r2SCAN+rVV10 predicts that a shorted capacitor of tetragonal (P42/nmc) Hf0.5Zr0.5O2 (100) between Ru(0001) electrodes (8 cation planes thick, ordered alloy, clamped to the polar phase's lattice, pseudocubic indices, fourfold axis in the plane along the polar phase's long axis, hcp Ru strained to fit the film, abrupt single-domain model, at the wider of its two interfaces) (remark: not checked against measurements; the electrode is strained by up to 5.9%; the film reconstructed here) has an areal density of contacts between oxygen in the film and ruthenium in the electrode of 11.4 per nm², a shortest O(film)–Ru(electrode) distance of 1.99 angstrom, a ⟨d⟩ of O(film)–Ru(electrode) contacts of 2.12 angstrom, an areal density of contacts between zirconium in the film and ruthenium in the electrode of 13.9 per nm², a shortest Zr(film)–Ru(electrode) distance of 2.79 angstrom and a ⟨d⟩ of Zr(film)–Ru(electrode) contacts of 3.31 angstrom.

LC-ωPBE-D3(BJ)/SMD//B3LYP-D4 predicts that H3PO4-induced splitting of MoO2(OH)-OMoO2OH (MoO3 model cluster) at its Mo–O bond under aqueous conditions (without additional explicit water molecules, etchant 1 mol L⁻¹, route in which the metal binds the incoming group first) (remark: this method missed its lab check; includes the metal's uptake of water; the metal may hold too few waters; forms with a further bridge, which can be much lower, were left out) has a free energy of the pre-reaction complex with respect to the isolated reactants at 25 °C of -1.9 kJ/mol, a relative Gibbs energy of TS1 (Mo-O formation, 25 °C, separated reactants taken as zero) of 7.1 kJ/mol, a relative Gibbs energy of intermediate 1 (bond intact, new group other than H2O on the metal center, 25 °C, separated reactants = 0) of -12.8 kJ/mol, a Gibbs energy ΔG of transition state 2 (transfer of hydrogen) relative to the infinitely separated reactants at 25 °C of 19.6 kJ/mol, a relative free energy of the bond-intact second intermediate bearing a new non-aqua ligand on the metal (25 °C, sum of isolated reactants set to zero) of 16.6 kJ/mol and a Gibbs free energy of TS3 (Mo-O bond cleavage) relative to the separated reactants at 25 °C of 23.7 kJ/mol.

r2SCAN-D4/SMD//B3LYP-D4 gives the aqueous cleavage of the Si-N bond of Si(NH2)F2-NHSiH3 (a cluster model of silicon nitride) by OH⁻ with N(CH3)4⁺ (3 further explicit waters, etchant at 1 mol/L, its parts already together, associative path) (remark: this method missed its lab check; ωB97M-V's Si-N barriers are far below those from measured etch rates) a Gibbs free energy barrier at 25 °C (largest rise from the reactants or any preceding minimum) of 49.1 kJ/mol and a decadic logarithm of the Eyring–Polanyi rate per bond in s⁻¹ at 25 °C with the pre-formed etchant complex at 1 mol dm⁻³ of 4.2.

DD-PBE0 on HSE06 geometries gives S_O-C_Si in low quartz (SiO2) (charge +1, spin 1/2, about C1 symmetry, nucleus: Si with 3 O at 1.61 Å and 1 S at 2.09 Å, 2.09 Å from the atom with the most spin) a Voronoi spin population of the atom of 0.007 electrons.

HSE06 hybrid DFT gives an O vacancy with added F near the interface of Al2O3 on As-terminated In0.5Ga0.5As(001) (5.2 Å into the amorphous Al2O3 from interface 1, the upper As-terminated (001) face of In0.5Ga0.5As against Al2O3) (remark: one site in one model; shallow levels aren't counted) a defect charge q stable over the whole In0.5Ga0.5As bandgap of 1 e.

LAK on r2SCAN geometries gives an O atom (bonded to 2 Ga and 1 Zn; 2.36 Å from the defect) at an O vacancy (charge +2; the missing O was bonded to 2 Ga and 1 Zn; nearest metals Zn at 1.8 Å, Ga at 2.0 Å, Ga at 2.4 Å, Ga at 3.0 Å and Zn at 3.2 Å) in amorphous Ga-Zn oxide (Ga:Zn = 1:1) (remark: such values missed their lab check; a learned potential made the glass; the sign means little, as η is near 1) a C_Q(¹⁷O) of 4.86 MHz.

DFT-LDA predicts that rutile-phase TiO2 containing 1 Lu in place of Ti and 1 F in place of O per 16 formula units (most stable configuration found, cell and ions fully relaxed, Cm symmetry, ideal rutile axes (a ≤ b)) (remark: not checked against measurements; the rutile cell can't hold a distortion that may lower it; the cell is polar, so this may be a frozen ferroelectric's response; undoped rutile TiO2 comes out much too soft; includes local shifts around the defects) has an ionic dipole moment per unit volume from formal charges of 2.7 μC/cm².

r2SCAN meta-GGA predicts that a Ga atom (bonded to 4 O; 2.24 Å from the defect) at interstitial H (charge -1; as a hydroxyl; nearest metals Zn at 2.2 Å, Ga at 2.2 Å, In at 2.7 Å, Zn at 2.8 Å and Ga at 3.1 Å) in amorphous indium gallium zinc oxide with an atomic ratio of In:Ga:Zn = 1:2:1 (remark: not checked against measurements; a learned potential made the glass; metals trap two of the electrons, and in HSE06 such forms are almost never as stable as charge +1; without the cell's charged background, about 0.2 eV higher per unit of positive charge; with the core hole its sign may differ) has an initial-state Ga 1s core-level binding energy shift relative to the Ga average in the defect-free film of 0.19 eV and a Ga 1s binding energy shift in the initial-state approximation, relative to the same atom without the defect of -0.02 eV.

r2SCAN meta-GGA gives a Ga atom (bonded to 5 O; 2.56 Å from the defect) at an O vacancy (charge +2; the missing O was bonded to 3 Ga; nearest metals Ga at 2.2 Å, Ga at 2.5 Å, Ga at 2.6 Å, Ga at 3.1 Å and Zn at 3.1 Å) in amorphous Ga-Zn mixed oxide with a molar Ga-to-Zn ratio of 5:1 (remark: not checked against measurements; a learned potential made the glass; without the cell's charged background, about 0.2 eV higher per unit of positive charge; with the core hole its sign may differ) an initial-state Ga 1s core-level binding energy shift relative to the Ga average in the defect-free film of 0.42 eV and a Ga 1s binding energy shift in the initial-state approximation, relative to the same atom without the defect of 0.58 eV.

RPBE on rescaled r2SCAN geometries predicts that a freestanding 3.02 nm (0001) film of hexagonal MoP (P-6m2, no. 187) (19 atomic layers thick, Mo-terminated top and bottom, top side covered with 5.5 ordered O adatoms per nm²) has a N(EF) per atom of the conductor of 0.514 states/(eV atom).

optB88-vdW//rev-vdW-DF2 predicts that H loss from adsorbed N2H4 to give NH2NH* and H* on Ir(211) after preadsorption of 1.6 C5H5 per nm² (periodic surface cell of 1.82 square nanometres) (remark: the same calculation in rev-vdW-DF2 missed its lab check on clean surfaces' barriers) has an activation energy (Ea) relative to the adsorbed reactant state of 0.59 eV and a reverse reaction barrier with respect to separately adsorbed products of 1.28 eV.

DD-RSH-CAM predicts that interstitial N in Mg3CdTe4 (P-43m) (an ordered alloy) (remark: a lower state may be missing; spin-orbit coupling matters here, and is left out; this method missed its lab check) has a (2+/+) level relative to the valence band maximum of 0.43 eV, a (2+/+) level's depth below the conduction band minimum of 2.92 eV, a (+/0) level relative to the valence band maximum of 0.85 eV, a (+/0) level's depth below the conduction band minimum of 2.51 eV, a (0/−) level relative to the valence band maximum of 1.84 eV and a (0/−) level's depth below the conduction band minimum of 1.51 eV.

LAK on r2SCAN geometries gives an O atom (bonded to 3 Ga; 2.32 Å from the defect) at an O vacancy holding one H (charge -1; as H on metal; the missing O was bonded to 3 Ga; nearest metals Ga at 1.7 Å, Ga at 1.7 Å, Ga at 2.0 Å, Ga at 3.3 Å and Ga at 3.3 Å) in amorphous Ga2O3 (remark: such values missed their lab check; a learned potential made the glass; metals trap two of the electrons) a C_Q(¹⁷O) of 6.13 MHz.

r2SCAN on HSE06 geometries gives Ta_Zr-N_O in monoclinic ZrO2 (charge -1, spin 1/2, on the O site with 4 Zr at a mean 2.21 Å, about C1 symmetry, nucleus: Zr with 6 O at 2.08 to 2.29 Å and 1 N at 2.12 Å, 3.93 Å from the atom with the most spin) (remark: hardly checked against measurements for such a metal; the isotropic part is numerically unsure by about 3 MHz; the isotropic part lacks core polarization; in a test radical the isotropic part was over 25% off the all-electron value) a ⁹¹Zr Fermi contact term A_iso of -1.83 MHz.

HISS gives a Ga vacancy near the interface of pseudomorphic Al0.5Ga0.5N on GaN(0001) (1.0 Å into the GaN from interface 1, the Ga face, (0001), of GaN against Al0.5Ga0.5N, at a site bonded to 4 N, Fermi level at the VBM of GaN, against α-Ga) (remark: one site in one model; the defect moves or rebonds away from this site; a hybrid's energy for a metal is a doubtful reference; not checked against measurements) a formation energy for a defect charge of +2 of 6.42 eV.

r2SCAN with HSE06 band edges gives the point defect Ga_Mg in cubic MgZn7Se8 (F-43m, no. 216) (ordered alloy, under the most favorable growth conditions for the defect, Δμ_Ga = 0 eV and Δμ_Mg = -1.56 eV relative to the elemental phases) (remark: not checked against measurements) a charge-state +1 formation energy (EF at the VB maximum) of -1.44 eV, a charge-state -1 formation energy (EF at the VB maximum) of 3.83 eV and a formation energy for EF in the middle of the band gap of -0.19 eV.

r2SCAN+rVV10 predicts that Fe_5 cluster on TiN(111) with F at 100% of the next-layer N sites (lowest-energy 3D or upright configuration) (remark: an idealized termination) has a minimum Fe–Fe distance within the cluster of 2.27 angstrom, a shortest interatomic distance to F in the surface of 2.04 angstrom, a Bader net charge on the supported cluster (positive = electron-deficient) of 0.63 e, a net Hirshfeld spin moment of the cluster of 16.5 μ_B and a cluster–support adhesion energy, E_adh (gas-phase cluster fixed in the adsorbed geometry as reference, positive for binding) of 0.78 eV.

r2SCAN meta-GGA predicts that the recoil ejection of OH from the surface of GaAs(110) with one OH on each top Ga and one H on each top As (outward momentum normal to the surface imparted to the entire OH moiety, attached via 1 O–Ga bond with its O lying 0.49 Å beneath the topmost atom, 1.35 nm² simulation cell, 0 K) (remark: not checked against measurements) has an unrelaxed removal energy of neutral OH (all atoms fixed) of 4.22 eV.

r2SCAN meta-GGA gives cubic Ru (Fm-3m, no. 225) ((111)[11-2] shear loading, all other σij = 0) (remark: past the first instability in r2SCAN) a stiffness of the softest long-wavelength acoustic mode at a shear strain of 10.5% of 129.8 GPa, a stiffness of the softest long-wavelength acoustic mode at a shear strain of 14% of 100.2 GPa and a stiffness of the softest long-wavelength acoustic mode at a shear strain of 21% of 6.2 GPa.

optB88-vdW//rev-vdW-DF2 gives the reaction CH3C(C)NCCHN* → CH3C(C)NC* + HCN* on Al/Co-terminated CoAl(110) precovered with 14.3 Al per nm² (0.91 nm² cell) (remark: the same calculation in rev-vdW-DF2 missed its lab check on clean surfaces' barriers; the barrier may be too high, as the path starts above the reactants' lowest state; the surface itself rearranges; the barrier may be too low, as DFT didn't follow the whole path) a reverse reaction barrier with respect to separately adsorbed products of 1.26 eV and a TS energy shift, covered minus clean surface, gas-referenced of 0.37 eV.

HSE06 hybrid DFT predicts that V_O-Ca_Al in alpha-Al2O3 (R-3c, no. 167) (charge +2, spin 1/2, about C1 symmetry, nucleus: O with 3 Al at 1.89 to 2.02 Å and 1 Ca at 2.78 Å, with the most spin) has a smallest-magnitude principal value of the ¹⁷O hyperfine tensor of 69.3 MHz, a ¹⁷O principal hyperfine coupling constant (middle by magnitude) of 69.5 MHz, a ¹⁷O A-tensor eigenvalue of largest magnitude of -293 MHz and a core-polarization contribution to the ¹⁷O isotropic hyperfine coupling constant of 102 MHz.

HSE06 hybrid DFT predicts that P on In's site near the interface of pseudomorphic In0.5Ga0.5As on InP(001) (1.0 Å into the InP from interface 1, at a site bonded to 2 As + 2 P) (remark: one site in one model) has a M_tot (spin) for charge state -1 of 1 μ_B, a nearest-neighbor distance of the P atom, to P, charge state -1 of 2.244 angstrom, a Q(P) from IAO analysis, charge state -1 of -0.01 e and a Hirshfeld spin population of the most spin-polarized atom, P, charge state -1 of 0.31 μ_B.

PBE0-D3(BJ)/SMD//B3LYP-D4 predicts that the wet-etch step in which aqueous F⁻ breaks the Si-Br bond of Si(SiH3)3-Br (a model cluster for silicon previously etched with a halogen) (with 3 extra explicit water molecules and 1 M etchant, via an associative route) (remark: this method missed its lab check; no saddle was found, so a constrained structure stands in for it) has a ΔG of TS2 vs. separated reactants (Si–Br cleavage, 25 °C) of -22.9 kJ/mol.

r2SCAN+rVV10 gives a single Sn adatom on the Mg(0001) surface (remark: this method missed its lab check on metal adatoms) an adsorption energy referenced to the isolated gas-phase atom (negative if bound) of -2.952 eV.

RPBE//r2SCAN+rVV10 gives the etch step (*N)3SiF + HF(g) → (*N)2SiF2 + *NH (HF breaking the Si-N back bond, with a neighbouring group of the surface as the proton's relay) on amorphous Si3N4 slab bearing 4.3 NH2 and 4.3 NH per square nanometer of surface (Si site, starting coordination 1 F (1.61 Å) + 3 N (1.74, 1.74, 1.75 Å), rupture of the 1.74 Å bond, lateral cell area 1.16 nm²) (remark: not checked against measurements; its edge-sharing tetrahedra may be unusually reactive; one patch of a glass that a learned potential made; one site of one small amorphous model; the surface is metastable, as it has a lower form) an E_rxn (product minus isolated reactants) of -0.60 eV.

r2SCAN meta-GGA predicts that As-doped InP (F-43m, 3.1×10²⁰ cm⁻³, 1.56% of P sites substituted) (neutral dopants in a periodic supercell, undoped r2SCAN+rVV10 lattice parameters) (remark: not checked against measurements) has a mean lattice strain Δa/a on cell relaxation of 0.053 %, a fractional lattice constant change divided by dopant number density of 1.72 Å³ and a calculated bandgap variation arising from impurity-induced lattice strain alone of -0.009 eV.

DD-PBE0 predicts that hydrogen interstitial (H_i) in amorphous In-Sn oxide with In:Sn = 5:1 (155-atom supercell, sample 2) (remark: a learned potential made the glass; the activation energy is too high, to judge by measurements on In-Ga-Zn oxides) has an activation energy for long-range migration out of the deepest trap site, charge +1 of 1.45 eV.

RPBE at r2SCAN's lattice predicts that N_i-Mn_Ga in GaN (charge -1, Cs symmetry, local vibrational mode: the 2nd highest of 3) (remark: may lie within the host's longitudinal optical band) has a ν_harm of 765 cm-1.

r2SCAN meta-GGA predicts that Sr_Hf-N_O in ferroelectric orthorhombic HfO2 (charge +1, at a 3-fold site of O, C1 symmetry, atom: the defect's N, with 2 O, 2 Hf and 1 Sr as neighbours) (remark: the structure may be metastable in r2SCAN) has an Einstein wavenumber ν̃_E in the stiffest direction with the remaining atoms held fixed of 810 cm-1, a second-highest vibrational wavenumber from the single-atom partial Hessian (all other atoms frozen) of 579 cm-1 and an Einstein wavenumber along the softest principal axis (all other atoms fixed) of 542 cm-1.

HSE06 on r2SCAN geometries predicts that an In atom (bonded to 4 O; to 5 O without the defect; 2.54 Å from the defect) at an O vacancy (charge 0; the missing O was bonded to 2 In and 2 Zn; nearest metals In at 1.2 Å, Zn at 2.0 Å, In at 2.5 Å, Zn at 2.7 Å and Zn at 3.6 Å) in amorphous In-Zn mixed oxide with a molar In-to-Zn ratio of 1:5 (remark: such values missed their lab check, which had only other elements; a learned potential made the glass) has a ¹¹⁵In nuclear quadrupole coupling constant (C_Q) of -256 MHz.

r2SCAN+rVV10 predicts that Sb_6 on H-terminated Si(100)-(2×1), one H per dimer atom (unreacted adsorbed state) (remark: this method missed its lab check; rests on an intact structure that is metastable against reacting with the surface; the flat form isn't level) has a heaped or upright minus flat-lying energy difference of -2.19 eV.

binary-encounter-Bethe (BEB) theory on G0W0 levels//ωB97X-D3(BJ) predicts that gaseous CH2OMe (name: methoxymethyl radical) (remark: this method missed its lab check) has a σ_max (total electron-impact ionization) of 7.56 Å².